Simulation summary

Calculations on tungsten replacing silicon at the Frank partial dislocation bordering an inserted extra plane in Si (elemental silicon) (space group Fd-3m) (Burgers vector 1/3⟨111⟩, line along ⟨110⟩, fault plane (111), core structure: 5/7 ring, with every atom fourfold, one defect per 15.4 Å of line) with HSE06 on r2SCAN geometries (remark: the same calculation in r2SCAN missed its lab check) yield an Eb to the dislocation (Eb > 0 attractive), EF − E_VBM = 0.19 eV of 1.52 eV and an Eb to the dislocation (Eb > 0 attractive), EF − E_VBM = 0.8 eV of 1.57 eV.
With HSE06 on r2SCAN geometries, we obtain for Si-site Cr at the C core of the vacancy-type Frank partial dislocation in SiC (carborundum) (space group P6_3mc) (4H polytype, b = 1/4[0001], line direction ⟨11-20⟩, fault plane (0001), lowest-energy core found, one defect every 12.3 Å along the line) (remark: the same calculation in r2SCAN missed its lab check in Si) a segregation energy to the dislocation for charge state 0, sign chosen so that positive means attraction of 1.54 eV and a segregation energy to the dislocation for charge state -1, sign chosen so that positive means attraction of 2.22 eV.
With r2SCAN meta-GGA, we obtain for the Ga vacancy at the As core of the Lomer dislocation in GaAs (gallium(III) arsenide) (space group F-43m) (Burgers vector 1/2⟨110⟩, line along ⟨110⟩, glide plane (001), core structure: 5/7 ring, one defect per 16.0 Å of line) (remark: this method missed its lab check in Si; the clean dislocation would itself be charged; includes the potential of a charged line, which depends on the cell; the crystal between the cell's cores is strongly sheared) an Eb to the dislocation, attraction positive, EF − E_VBM = 47% of Eg, q = -1 at the core and -2 in the bulk of 1.76 eV.